[rev-vdW-DF2] hexagonal VMnFe4 [#187], biaxially strained by +1.5% in the (0001) plane (remark: doubtful): largest atomic spin magnetic moment = 2.923 μ_B
[HSE06 hybrid DFT] cubic Cs2MoZnF6 [#225]: largest atomic spin magnetic moment = 1.143 μ_B
[DFT (PBE)] cubic Li3Mn2Si [#227]: largest atomic spin magnetic moment = 2.810 μ_B
[HSE03] HfVO4 [Pc], spins ferromagnetic: largest atomic spin magnetic moment = 0.780 μ_B
[PBE+U] orthorhombic Mn2SeSO8 [#38], biaxially strained by -1% in the (001) plane: largest atomic spin magnetic moment = 4.672 μ_B
[HSE06 hybrid DFT] NiPO3, sheet (remark: not the ground state): largest atomic spin magnetic moment = 1.722 μ_B
[HSE06 hybrid DFT] MgMn3S4 [P-4m2]: largest atomic spin magnetic moment = 4.326 μ_B
[r2SCAN meta-GGA] rhombohedral EuPbS2 [#166], (0001) plane strained biaxially by -4.5%, remaining dimensions unchanged: largest atomic spin magnetic moment = 6.514 μ_B
[DFT (PBEsol)] orthorhombic SrYCoO4 [#65], Amm2 ordered phase, 67% dissimilar pairs: largest atomic spin magnetic moment = 0.223 μ_B, energy per atom referenced to the I4mm atomic arrangement = 16.86 meV per atom
[r2SCAN meta-GGA] R-phase BiFeO3, under 10 GPa: largest atomic spin magnetic moment = 3.701 μ_B [measured: BiFeO3 (perovskite, R3c) at ambient pressure: ordered moment = 3.7 μB (for Fe, neutron diffraction)]
[r2SCAN meta-GGA] tetragonal CdNi2GeO5 [#129]: largest atomic spin magnetic moment = 1.670 μ_B
[SCAN] orthorhombic TiHf2NbO8 [#47]: largest atomic spin magnetic moment = 0.403 μ_B
[SCAN] tetragonal La2TiFeO6 [#123] (remark: doubtful): largest atomic spin magnetic moment = 3.582 μ_B
[r2SCAN meta-GGA] Li5Cr4CoO10 [R-3m]: largest atomic spin magnetic moment = 2.880 μ_B
[DFT (PBE)] orthorhombic LaCr2P2 [#59]: largest atomic spin magnetic moment = 3.110 μ_B
[r2SCAN meta-GGA] orthorhombic SrCr2Ta2O9 [#41]: largest atomic spin magnetic moment = 2.920 μ_B
[r2SCAN meta-GGA] cubic BaSrNiWO6 [#216], under uniaxial strain of +1.6% in the [001] direction, other dimensions fixed: largest atomic spin magnetic moment = 1.700 μ_B, strain energy per atom = 2.065 meV per atom, uniaxial stress (tension positive) = 3.531 GPa
[PBE+U] trigonal Tl2In2Cr2O7 [#164]: largest atomic spin magnetic moment = 1.780 μ_B
[PBE+U] rhombohedral Cs2MgMnF6 [#160]: largest atomic spin magnetic moment = 4.680 μ_B
[DFT (PBE)] tetragonal Be12Fe [#139], keeping the Be12Ti lattice (remark: doubtful): largest atomic spin magnetic moment = 0.295 μ_B
[DFT (PBE)] ZnMn2Si2 [Pmma]: largest atomic spin magnetic moment = 1.580 μ_B
[PBE+U] monoclinic Ba6Y2Fe4O15 [#5]: largest atomic spin magnetic moment = 4.170 μ_B
[r2SCAN meta-GGA] TiCu3O4 [P2/m]: largest atomic spin magnetic moment = 0.616 μ_B
[BLYP] tetragonal La2FeAlO6 [#123], under 10 GPa (remark: doubtful): largest atomic spin magnetic moment = 1.833 μ_B